G0W0@r²SCAN + r²SCAN relaxation energies gives a N interstitial defect (N<sub>i</sub>) in cubic In<sub>2</sub>O<sub>3</sub> (remark: a lower state may be missing; an unsure finite-size correction; the host's gap may be too narrow; not converged with the cell's size; not checked against measurements) a (2+/3+) thermodynamic transition level above the valence band edge of 0.80 eV. DD-r²SCAN gives a substitutional W dopant (WSi) in Si (lowest-energy configuration for each charge state) a (1−/0) thermodynamic transition level above the valence band edge of 1.05 eV, a d(E<sub>T</sub> − E<sub>V</sub>)/dp, 0/-1 level of -10 meV/GPa and a pressure coefficient of E<sub>C</sub> − ε(0/-1) of -7 meV/GPa.